Simulation summary

tetragonal Ba2LaRuNb4O15 (space group P4/mbm, no. 127) by r2SCAN meta-GGA -> G-modulus 87 GPa, Young's modulus 223 GPa
cubic perovskite SrCrO3 by r2SCAN meta-GGA -> G-modulus 114 GPa, Young's modulus 285 GPa
V4Ni2C (space group Fd-3m) by r2SCAN meta-GGA -> G-modulus 120 GPa, Young's modulus 305 GPa
orthorhombic MgSiAs2 (space group Pna2_1, no. 33) by r²SCAN+rVV10 -> G-modulus 31 GPa, Young's modulus 81 GPa